Q: What does DFT (r2SCAN) give for the (10-10) surface plane of LaCo6Si4 (P-6m2, hexagonal) (outermost layer La, subsurface Co and, on the other side, outermost layer 2 Co, subsurface Si, Si, 2 Co and Co)?
A: The mean surface energy γ is 2.02 J/m^2 and the azimuthally averaged mean surface stress (tensile > 0) is 0.9 N/m.

Q: What does r2SCAN+rVV10 give for a random alloy of AgInTeSe (I-42d)?
A: The average volume per atom is 30.4 Å^3/atom.

Q: What does DFT (r2SCAN) give for the (010) surface plane of LaCuTeS (P21/c, monoclinic) (outermost layer La, subsurface Te, from the bulk band edges)?
A: The electron affinity is 2.48 eV.

Q: What does hybrid DFT (HSE06) give for the (101) surface plane of Cu2CdSiSe2S2 (C2, monoclinic) (outermost layer Cu2CdSiSe2S2, subsurface Cu2CdSiSe2S2, from the bulk band edges)?
A: The electron affinity is 4.14 eV.

Task: estimate the DD-RSH-CAM result for a tellurium-site vacancy (VTe) in HgCd7Te8 (F-43m, cubic) (16e Wyckoff site, (x, y, z) = (0.87, 0.87, 0.87)) (remark: further charges may be stable).
Answer: charge-state transition level (+2/0) referenced to the VBM 0.85 eV and charge-state transition level (+2/0) under the CBM 0.79 eV

Task: estimate the hybrid DFT (HSE06) result for the (101) surface plane of MgP2 (P43212, tetragonal) (outermost layer Mg (out of MgP), subsurface P (out of MgP) and P, from the bulk band edges).
Answer: VBM depth below vacuum 5.41 eV

Q: What does DFT (r2SCAN) give for the (121) surface plane of Zr6CuO (P-1, triclinic) (outermost layer 2 Zr, subsurface Zr2CuO)?
A: The surface energy γ is 1.64 J/m^2.

Task: estimate the r2SCAN with HSE06 band edges result for interstitial Be in Be4Te3Se (P-4m2) (remark: further charges may be stable).
Answer: number of unpaired electrons (q = +2) 0.00, number of unpaired electrons (q = +1) 1 and number of unpaired electrons (q = 0) 0.00